[DFT-r2SCAN] InMn3 [I4/mmm, tetragonal]: maximum local magnetic moment = 4.07 Bohr magnetons, volume magnetization μ_0M = 0.63 T, spin polarization ratio at the Fermi energy (absolute value) = 1 %, energy change from FM to the most stable non-FM ordering = -97 meV per magnetic atom; vs experiment: InMn3 (gamma-brass (D8_2) type, I-43m): saturation moment per atom 0.038 μB (77 K)
[DFT-r2SCAN] Mn4N3 [P4/mmm, tetragonal]: maximum local magnetic moment = 3.38 Bohr magnetons, volume magnetization μ_0M = 0.09 T, spin polarization ratio at the Fermi energy (absolute value) = 26 %, energy change from FM to the most stable non-FM ordering = -211 meV per magnetic atom
[DFT-r2SCAN] C2CsO6V [R-3, rhombohedral]: maximum local magnetic moment = 1.52 Bohr magnetons, volume magnetization μ_0M = 0.00 T
[DFT-r2SCAN] AlLaMn [Imma, orthorhombic]: maximum local magnetic moment = 4.06 Bohr magnetons, volume magnetization μ_0M = 0.00 T, spin polarization ratio at the Fermi energy (absolute value) = 0.0 %, energy change from FM to the most stable non-FM ordering = -68 meV per magnetic atom
[r2SCAN+U] CrMo2O6V [R3, rhombohedral] (remark: the magnetic order is undecided): maximum local magnetic moment = 2.43 Bohr magnetons, volume magnetization μ_0M = 0.00 T, energy change from FM to the most stable non-FM ordering = -78.6 meV per magnetic atom
[DFT-PBE] AlCaGdO4 [C2/m, monoclinic]: maximum local magnetic moment = 6.79 Bohr magnetons, volume magnetization μ_0M = 0.00 T, energy change from FM to the most stable non-FM ordering = -2.9 meV per magnetic atom
[r2SCAN+U] KMn2O(BO3) [C2]: maximum local magnetic moment = 3.89 Bohr magnetons, volume magnetization μ_0M = 0.00 T, energy change from FM to the most stable non-FM ordering = -61 meV per magnetic atom
[DFT-r2SCAN] FeGeNb [P-62m, hexagonal]: maximum local magnetic moment = 2.46 Bohr magnetons, volume magnetization μ_0M = 0.00 T, spin polarization ratio at the Fermi energy (absolute value) = 0.0 %, energy change from FM to the most stable non-FM ordering = -141 meV per magnetic atom